DFT results

Task: estimate the HSE06 on r2SCAN geometries result for a Ga atom (bonded to 4 O; to 5 O without the defect; 3.60 Å from the defect) at interstitial H (charge -1; as a hydroxyl; nearest metals Ga at 2.4 Å, Ga at 2.6 Å, Zn at 2.9 Å, In at 2.9 Å and Zn at 3.0 Å) in InGaZnO₄ in the amorphous state (remark: such values missed their lab check; a learned potential made the glass; it may ionize in a larger cell; metals trap two of the electrons, and in HSE06 such forms are almost never as stable as charge +1; includes a lasting rearrangement of the glass).
Answer: ⁷¹Ga quadrupolar coupling constant C_Q -12.9 MHz